Calculated properties

Compound, Symmetry, Theory, Remark, Energy of mixing from Ba3MgO and Sr3MgO in the Pm-3m structure [meV/atom]
Ba2SrMgO, "P4/mmm, No. 123", PBEsol, doubtful: the cell and its end members may not have kept one structure, 0.108